Computed values

amorphous phase of In-Ga-Zn-O with 5:1:6 cation stoichiometry, Zn atom (bonded to 4 O; to 5 O without the defect; 2.78 Å from the defect) at an O vacancy holding two H (charge 0; as two H on metals; the missing O was bonded to 1 In and 2 Zn; nearest metals Zn at 1.9 Å, In at 2.1 Å, Zn at 2.1 Å, Zn at 2.8 Å and Zn at 3.0 Å) / DFT-r2SCAN (remark: not checked against measurements; a learned potential made the glass; includes a lasting rearrangement of the glass; with the core hole its sign may differ) / initial-state Zn 1s binding-energy shift (relative to its element's mean in the defect-free film): 0.28 eV / initial-state Zn 1s binding-energy shift (relative to the same atom without the defect): 0.19 eV
HfSiO4 [I41/amd], Al on Si's site next to interstitial H, in its lowest form at each charge / DFT-r2SCAN (remark: not checked against measurements) / relaxation volume (charge 0): 5.6 Å³ / slope of the formation energy with tensile biaxial strain in the (001) plane (charge 0): -66 meV/% / slope of the formation energy with tensile strain under uniaxial stress along [100] (charge 0, minimum over orientations): -62 meV/% / slope of the formation energy with tensile strain under uniaxial stress along [100] (charge 0, maximum over orientations): -1 meV/%